Within r2SCAN+rVV10, 1H-MoSe$_{2}$ monolayer, free-standing, with one top-side Se point vacancy and one Bi atom (remark: this method missed its lab check) is found to have an E$_{b}$ at the lowest-energy site, relative to the free atom (positive = bound) of 3.12 eV, an energy change on moving one Bi atom from the bulk to its most stable site of -0.58 eV and an energy relative to an adatom on the pristine sheet at its deepest site of -2.79 eV.
Within B2GP-PLYP-D3(BJ)//ωB97X-D3(BJ), the reaction TaFCl$_{2}$(g) → TaCl$_{2}$(g) + F(g) (remark: not checked against measurements; a ground state's spin is unsure) is found to have a ΔE$_{diss}$(0 K) of 6.43 eV.
Within HSE06, Cd$_{\mathrm{Si}}$ in zinc-blende SiGe (ordered compound, not a random alloy, M$_{tot}$(q = -1) = 1 μB, M$_{tot}$(q = -2) = 0 μB) (remark: such values missed their lab check) is found to have a FWHM at 0 K of the luminescence from electron capture by a centre of charge -1 of 0.13 eV and an emission bandwidth at 0 K for hole capture by a center of charge -2 of 0.07 eV.
Within r2SCAN molecular dynamics, one impact of a neutral 15 eV He atom on pristine tungsten (100) surface (incident along the normal, on a line that passes 0.53 Å from W at the top and 1.73 Å from W 1.5 Å below the top, slab at 0 K) (remark: not checked against measurements; one trajectory, not a mean) is found to have an outgoing angle of the reflected helium atom with respect to the surface normal of 56 ° and a θ$_{scat}$ of reflected He (measured from the incident direction) of 124 °.
The reaction SiH4(g) + Cl* → H* + SiH3Cl(g) (exchange with a surface group; the two bonds swap partners) at a surface Si atom on Cl-covered Si(001)-2×1, with one P atom just under the site (2.36 nm² cell) was studied in HSE06-D3(BJ)//r2SCAN+rVV10 (remark: not checked against measurements; its electronic state is in doubt), where its activation energy from the adsorbed state equals 1.56 eV, its transition-state energy relative to the separated reactants equals 1.39 eV and its reverse activation barrier measured from the adsorbed final state equals 1.25 eV.
one In atom on free-standing monolayer 1T-ZrS2 with one S vacancy in the upper face (where it lands from above, in a periodic sheet of 47 atoms) was studied in HSE06+rVV10 on r2SCAN+rVV10 geometries (remark: the spin state depends on the k-mesh), where its ε$_{HOMO}$ relative to E$_{vac}$ on the atom's side equals -5.14 eV and its LUMO energy relative to the vacuum level on the atom's side equals -4.86 eV.
The reaction Si-H* + RuO4 → Si-(RuO4·H)* on β-Si3N4(0001) with 6.0 Si-H and 6.0 NH per nm² (1.50 nm² cell, gas at 10 Pa) was studied in transition-state theory on r2SCAN+rVV10 (remark: this method missed its lab check on sticking probabilities; an electron probably moves on adsorption), where its log10 of the net rate per site in s⁻¹ at 150 °C, ignoring competing reactions equals 2.9, its log10 of the net rate per site in s⁻¹ at 250 °C, ignoring competing reactions equals 2.5, its log10 of the net rate per site in s⁻¹ at 350 °C, ignoring competing reactions equals 2.3 and its log10 of the net rate per site in s⁻¹ at 450 °C, ignoring competing reactions equals 2.2.
The reaction Si2H6(g) + H* → SiH3* + SiH4(g) (exchange with a surface group; the molecule's Si atom gives one of its own H atoms to the leaving group, and takes the surface's) at a surface Si atom on H/Si(001)-(2×1) (surface supercell of 2.36 nm²) was studied in ωB97M-V//r2SCAN+rVV10 (remark: not checked against measurements), where its activation energy from the adsorbed state equals 1.92 eV, its transition-state energy relative to the separated reactants equals 1.43 eV, its reverse activation barrier measured from the adsorbed final state equals 1.95 eV and its maximum uphill energy along the full pathway through desorption, from any state to any later one equals 1.92 eV.